Simulation summary

compound	symmetry	case	theory	remark	result
the reaction Mo(PhEt)* + O* → Mo* + cyclo[C(CH2CH3)(O)CHCHCHCHCH]* on Mo(321)	-	PhEt: ethylbenzene	rev-vdW-DF2	this method missed its lab check; the saddle is only one stage's, and another may be higher; the barrier may be too low, as DFT didn't follow the whole path; DFT didn't follow the whole path	E_act vs. separately adsorbed reactants 2.45 eV
zinc-blende GeSi	-	vanadium on the Si site, ordered model, q = -1, spin moment 2 μB, without phonon-carrier scattering	HSE06 (partly with r2SCAN force constants) + T-matrix and Boltzmann transport	the same calculation in r2SCAN missed its lab check on dopants that give free carriers; leaves out scattering by the defect's spin or reorientation; from a small supercell, whose images affect the defect strongly; the real, disordered material conducts heat much less well	300 K lattice thermal conductivity at a defect density of 1E17 cm-3 132 W m⁻¹ K⁻¹; lattice component of the thermal conductivity at room temperature with 1 × 10¹⁸ defects per cm³ 127 W m⁻¹ K⁻¹; 300 K lattice thermal conductivity at a defect density of 1E19 cm-3 100 W m⁻¹ K⁻¹; lattice contribution to the thermal conductivity at room temperature with 1 × 10²⁰ defects per cm³ 51.0 W m⁻¹ K⁻¹; lattice thermal conductivity κL (300 K, 1e21 defects/cm³) 18.6 W m⁻¹ K⁻¹
elementary step HCl* + O* → OH* + Cl* on CoAl(110) with mixed Al/Co termination	-	-	RPBE//rev-vdW-DF2	not checked against measurements	reaction energy with each species adsorbed separately -1.02 eV
Si(100)-(2×1), with one F on each dimer atom	-	etch step F(g) → F (on its neighbour Si), with the surface's Si-Si parted (the first reaction of F• near the Si-Si back bond of (*Si)2SiF2; once the site has reacted with 1 F2), 1.18 nm² cell	HSE06-D3(BJ)//r2SCAN+rVV10	not checked against measurements	ΔE_rxn (separated reactants → product) -2.91 eV
amorphous-phase InGaZnO4	-	O atom (bonded to 2 In, 1 Ga and 1 Zn at 1.85 to 2.32 Å), undefected host, quenched structure no. 8	DFT-r2SCAN	such values missed their lab check; a learned potential made the glass	¹⁷O C_Q 2.75 MHz; EFG asymmetry parameter η 0.87
Co	P63/mmc	under a constant hydrostatic pressure of 8 GPa, in tension along [2-1-10], other stresses relaxed, stress and strain counted from the hydrostatic state	DFT-r2SCAN	-	true axial stress σt under 1% tensile strain 2.05 GPa; true axial stress σt under 1.75% tensile strain 3.27 GPa; true axial stress σt under 2.1% tensile strain 3.83 GPa; true axial stress σt under 2.5% tensile strain 4.29 GPa; true axial stress σt under 3.1% tensile strain 4.90 GPa; true axial stress σt under 3.8% tensile strain 5.12 GPa
silicon carbide	F-43m	interstitial Li atom at a coherent twin interface on the (111) plane, twinned by rotation, not reflection, net charge +1	HSE06 on r2SCAN geometries	not checked against measurements	minimum segregation energy over sites in the planar fault, for the side of the polar fault on which the defect has the lower energy, negative if bound to the fault 0.122 eV; dopant segregation energy at the most favorable site near the fault, taken from the side of the polar fault with the lower dopant energy, negative values meaning segregation is favored 0.006 eV
BHCl2/Ir(111)	-	-	RPBE//rev-vdW-DF2	the same calculation in rev-vdW-DF2 missed its lab check; some starts fell apart, so it may be short-lived	binding energy to the surface (negative if bound) -0.16 eV; formation energy (gas-phase references: HCl, BH3, H2) -1.78 eV
amorphous MgSiO3	-	reaction Si-O + H2O → Si-OH + H-O of one molecule with one Si-O bond, at one 1.55 Å bond picked for a low transition state, with the attacked Si bonded to 4 O, and the leaving O to 1 Si and 1 Mg at an angle of 151° to the bond	r2SCAN+rVV10	a learned potential made the glass	theoretical E_LUMO − E_HOMO at Γ for the starting cell without the molecule 4.24 eV; theoretical Γ-point band gap of the supercell in the pre-reaction complex 4.20 eV
the gas-phase dissociative electron attachment e⁻ + SnF2 → SnF⁻ + F	-	-	ωB97M-V//ωB97X-D3(BJ)	not checked against measurements	thermochemical onset at 0 K 4.16 eV
step in which adsorbed TaF5 and adsorbed AlI2 react to give adsorbed TaF4 and adsorbed AlFI2 on Al-terminated Al3Ta(110)	-	-	rev-vdW-DF2	this method missed its lab check	E_act vs. separately adsorbed reactants 0.12 eV
HZO	Pc	V_Hf, polar orthorhombic phase, Hf and Zr in alternate (001) planes, charge -3, spin 1/2, about C1 symmetry, nucleus: Zr with 7 O at 2.03 to 2.31 Å, 4.14 Å from the atom with the most spin	DFT-HSE06	this charge is never the stable one; the isotropic part is numerically unsure by about 3 MHz; the isotropic part lacks core polarization	smallest-magnitude principal value of the ⁹¹Zr hyperfine tensor -12.5 MHz; ⁹¹Zr principal hyperfine coupling constant of intermediate magnitude -12.7 MHz; A(⁹¹Zr) principal value (largest in magnitude) -22.4 MHz
conversion of RhCl3* + H* to RhCl2* + HCl* on the Si-terminated (011) slab of RhSi in the MnP structure (unit cell with b < a < c)	-	-	rev-vdW-DF2	this method puts whole depositions too far uphill	reaction energy with each species adsorbed separately 0.45 eV
elementary step SiHCH3(ad) → CH3(ad) + SiH(ad) on TiSi(210) terminated by Si atoms (axis order b < c < a)	-	-	harmonic transition-state theory on RPBE//rev-vdW-DF2	-	base-10 logarithm of the forward reaction rate constant in s⁻¹ at 200 °C -2.4; base-10 logarithm of the forward reaction rate constant in s⁻¹ at 300 °C 0.3; base-10 logarithm of the forward reaction rate constant in s⁻¹ at 400 °C 2.2; log10 of the site-normalized backward rate constant in s⁻¹ at unit coverages, 300 °C 9.5
the reaction CHNH* → CNH* + H* on Al/Rh-terminated RhAl(110)	-	-	harmonic transition-state theory on r2SCAN+rVV10//rev-vdW-DF2	the same calculation in rev-vdW-DF2 missed its lab check on barriers	base-10 logarithm of the forward reaction rate constant in s⁻¹ at 200 °C 1.7; base-10 logarithm of the forward reaction rate constant in s⁻¹ at 300 °C 3.8; base-10 logarithm of the forward reaction rate constant in s⁻¹ at 400 °C 5.3; log10 of the site-normalized backward rate constant in s⁻¹ at unit coverages, 300 °C 0.7
amorphous In-Ga-Zn oxide (In:Ga:Zn = 1:3:6)	-	In atom (bonded to 6 O; 2.63 Å from the defect) at interstitial H (charge +1; as a hydroxyl; nearest metals Zn at 2.5 Å, Zn at 2.5 Å, Zn at 2.5 Å, In at 2.6 Å and Zn at 3.1 Å)	DFT-r2SCAN	not checked against measurements; a learned potential made the glass; without the cell's charged background, about 0.2 eV higher per unit of positive charge; with the core hole its sign may differ	initial-state ΔBE(In 1s) vs. the In mean in the defect-free film 0.29 eV; change in the atom's initial-state In 1s binding energy on introducing the defect 0.29 eV